Relaxed structures from a DFT study of the ligand transfer F* + SiBr4 → Br* + SiFBr3, which hands Br to a top Hf atom (originally bonded to 5 F and 1 O) on amorphous HfO2 with 6.7 F per nm²

They can include metastable forms and reference structures, such as a clean host or a free molecule. Learned potentials proposed many of the starting structures, and made any amorphous part.

A slab (Br4F8H6Hf28O55Si), relaxed in r2SCAN+rVV10 with the first 49 atoms held:
102
Lattice="11.0452 0 0 -0.3012 10.8186 0 0 0 30" pbc="T T F"
H 3.936 6.808 6
O 4.147 7.473 6.655
H 0.503 1.544 7.021
H 2.618 3.776 7.005
O 1.034 0.885 7.479
O 1.971 3.436 7.627
H 6.892 8.544 7.691
O 1.544 9.102 7.87
O 9.528 8.735 8.066
Hf 3.057 7.979 8.209
H 4.377 10.627 8.22
O 2.018 6.307 8.3
O 4.565 9.685 8.312
O 6.901 8.257 8.61
Hf -0.088 9.996 8.559
O 10.165 4.413 8.75
Hf 2.333 1.742 8.914
O 4.261 1.958 8.916
Hf 1.026 4.792 8.981
H 6.879 6.044 8.958
O 9.872 0.572 9.287
O 6.962 5.309 9.578
O 7.571 2.533 9.751
Hf 8.725 8.243 9.782
O 1.72 0.124 9.932
Hf 5.617 9.168 10.042
O 1.548 3.061 10.13
Hf 8.717 4.309 10.109
O 3.958 7.954 10.117
Hf 5.618 2.347 10.356
O 9.403 6.454 10.389
O 10.53 9.066 10.431
O 5.564 0.263 10.567
Hf 8.797 1.012 10.78
O 7.66 9.826 10.836
O 0.983 5.385 10.872
O 5.046 4.194 10.951
O 6.887 7.56 10.973
O 9.74 2.813 11.216
Hf 6.206 5.764 11.69
O 1.466 8.172 11.661
Hf 0.733 10.249 11.7
Hf -0.152 6.857 11.828
Hf 0.517 3.438 11.92
O 7.726 4.499 11.956
O 4.279 2.079 12.061
O 6.846 1.814 12.203
Hf 3.387 7.977 12.179
O 5.192 9.052 12.168
O 9.953 0.183 12.257
O 0.978 1.5 12.356
O 4.178 6.145 12.361
Hf 5.172 0.323 12.648
O 10.299 5.042 12.616
O 2.764 10.189 12.577
Hf 4.037 3.958 12.814
O 9.399 8.118 12.823
Hf 7.382 8.71 12.758
O 2.05 4.099 13.195
O 6.855 6.838 13.391
Hf 7.391 3.186 13.605
O 5.777 4.401 13.649
O 6.697 10.458 13.555
O 0.408 9.889 13.731
O 0.403 6.856 13.933
Hf 10.726 1.056 13.992
O 2.982 8.095 14.235
O 8.795 1.776 14.309
O -0.043 3.14 14.257
O 4.418 0.148 14.53
O 3.797 2.736 14.541
Hf 10.308 5.122 14.6
O 8.318 4.729 14.749
Hf 2.22 10.112 14.746
Hf 10.115 8.604 14.772
O 7.861 8.64 14.938
O 1.525 1.175 15.032
O 6.42 1.936 15.01
Hf 1.922 3.283 15.126
Hf 7.782 0.271 15.227
Hf 7.492 6.588 15.245
O 9.505 10.504 15.331
O 3.347 5.177 15.399
Hf 1.913 6.867 15.399
O 9.489 6.804 15.63
O 0.884 5.035 15.829
F 5.473 7.106 15.778
Hf 4.632 1.593 15.921
O 0.952 8.604 15.868
F 3.338 0.001 16.632
F 6.252 0.116 16.652
F 5.203 3.537 16.775
Hf 4.631 5.505 16.8
F 2.875 2.615 16.869
F 6.777 5.545 16.918
F 3.181 7.068 17.057
F 8.536 1.323 17.241
Br 10.347 3.618 18.026
Si 8.948 2.054 18.619
Br 4.13 5.197 19.264
Br 7.124 2.852 19.468
Br 9.901 0.529 19.832

A slab (Br4F8H6Hf28O55Si), relaxed in r2SCAN+rVV10 with the first 49 atoms held:
102
Lattice="11.0452 0 0 -0.3012 10.8186 0 0 0 30" pbc="T T F"
H 3.936 6.808 6
O 4.147 7.473 6.655
H 0.503 1.544 7.021
H 2.618 3.776 7.005
O 1.034 0.885 7.479
O 1.971 3.436 7.627
H 6.892 8.544 7.691
O 1.544 9.102 7.87
O 9.528 8.735 8.066
Hf 3.057 7.979 8.209
H 4.377 10.627 8.22
O 2.018 6.307 8.3
O 4.565 9.685 8.312
O 6.901 8.257 8.61
Hf -0.088 9.996 8.559
O 10.165 4.413 8.75
Hf 2.333 1.742 8.914
O 4.261 1.958 8.916
Hf 1.026 4.792 8.981
H 6.879 6.044 8.958
O 9.872 0.572 9.287
O 6.962 5.309 9.578
O 7.571 2.533 9.751
Hf 8.725 8.243 9.782
O 1.72 0.124 9.932
Hf 5.617 9.168 10.042
O 1.548 3.061 10.13
Hf 8.717 4.309 10.109
O 3.958 7.954 10.117
Hf 5.618 2.347 10.356
O 9.403 6.454 10.389
O 10.53 9.066 10.431
O 5.564 0.263 10.567
Hf 8.797 1.012 10.78
O 7.66 9.826 10.836
O 0.983 5.385 10.872
O 5.046 4.194 10.951
O 6.887 7.56 10.973
O 9.74 2.813 11.216
Hf 6.206 5.764 11.69
O 1.466 8.172 11.661
Hf 0.733 10.249 11.7
Hf -0.152 6.857 11.828
Hf 0.517 3.438 11.92
O 7.726 4.499 11.956
O 4.279 2.079 12.061
O 6.846 1.814 12.203
Hf 3.387 7.977 12.179
O 5.192 9.052 12.168
O 9.957 0.183 12.259
O 0.98 1.503 12.357
O 4.18 6.146 12.361
Hf 5.168 0.319 12.647
O 10.298 5.043 12.615
O 2.769 10.19 12.577
Hf 7.39 8.709 12.743
Hf 4.035 3.958 12.809
O 9.408 8.121 12.816
O 2.048 4.105 13.197
O 6.866 6.838 13.387
O 6.706 10.459 13.519
Hf 7.388 3.177 13.613
O 5.774 4.394 13.646
O 0.415 9.9 13.732
O 0.401 6.857 13.934
Hf 10.734 1.067 13.995
O 2.968 8.099 14.235
O 8.803 1.781 14.297
O -0.041 3.147 14.26
O 4.416 0.163 14.533
O 3.794 2.75 14.545
Hf 10.301 5.127 14.6
O 8.309 4.735 14.765
Hf 10.127 8.615 14.769
Hf 2.225 10.12 14.751
O 7.878 8.665 14.918
O 1.533 1.189 15.038
O 6.427 1.906 15.043
Hf 1.92 3.304 15.133
Hf 7.807 0.225 15.197
Hf 7.5 6.608 15.243
O 3.317 5.206 15.403
Hf 1.897 6.87 15.403
O 9.53 10.517 15.356
O 9.492 6.819 15.626
F 5.462 7.129 15.716
O 0.854 5.029 15.847
Hf 4.633 1.615 15.918
O 0.946 8.617 15.871
F 3.348 0.013 16.637
F 6.055 10.683 16.56
F 5.236 3.639 16.662
Hf 4.63 5.565 16.781
F 2.899 2.649 16.877
F 6.786 5.653 16.951
F 3.175 7.112 17.051
F 8.212 1.583 17.259
Si 7.737 1.704 18.791
Br 5.544 1.552 18.954
Br 4.201 5.244 19.252
Br 8.402 3.65 19.46
Br 8.68 0.043 19.822
